First-principles data

r2SCAN meta-GGA predicts that Ba2TiTaO6 in P4/mmm (-2.25% biaxial strain in the (001) plane) has a computed band gap of 0.00 eV.
DFT (PBE) predicts that Fe2CoCu in P2/m (+2.4% isotropic strain within the (001) plane) has a computed band gap of 0.00 eV.
r2SCAN meta-GGA predicts that ZrWN2 in P3m1 has a computed band gap of 0.00 eV.
GW (G0W0@LDA) gives hexagonal diamond Si in P63/mmc (+4.5% biaxial strain in the (0001) plane) a computed band gap of 0.71 eV. Experimentally, unstrained Si (4H, P63/mmc) has an optical gap of 1.2 eV (single crystal).
DFT (PBE) gives Ag12Sn3Sb in Pmm2 a computed band gap of 0.00 eV.
HSE06@PBE predicts that a freestanding sheet of Y2Se3 (in the unit cell of Bi2Se3) has a computed band gap of 3.03 eV.
SCAN gives InAlPSb in Pmm2 (in the unit cell of InGaPSb) a computed band gap of 0.49 eV.
HSE06@PBE predicts that ordered In0.5Ga0.5P in P3m1 (P3m1 site ordering, fraction of unlike pairs = 12%) has a computed band gap of 1.20 eV. As measured, In0.5Ga0.5P (alloy, F-43m) has a band gap of 1.85 eV (direct).
HSE06 hybrid DFT predicts that rock-salt InN (in the unit cell of ScN) has a computed band gap of 2.03 eV. In the lab, unstrained InN (phase not stated) shows a band gap of 0.7 eV (approximate, revised value).
HSE06@PBE predicts that w-BN in P63mc has a computed band gap of 6.60 eV. When BN (phase not stated) is measured, the band gap is 5.8 eV (298 K).
GW (G0W0@PBE) predicts that 4H-SiC (P63mc starting geometry (form 1)) has a computed band gap of 3.06 eV. In experiments on it, the band gap is 3.26 eV (4H, 300 K).
TPSS predicts that SnSi5 in P3m1 (remark: doubtful: the gap is so narrow that the bands may be crossed or inverted) has a computed band gap of 0.07 eV.
MS2 gives W3Mo5N8 in P3m1 a computed band gap of 0.00 eV.
HSE06 hybrid DFT gives HgSnS2 in P-6m2 a computed band gap of 0.00 eV.
DFT (PBEsol) gives Mn6ZnGeC2 in P4/mmm (under +2.25% shear between [100] and [001]) a computed band gap of 0.00 eV.
r2SCAN meta-GGA gives MgBi2SnO6 in Cm a computed band gap of 3.17 eV.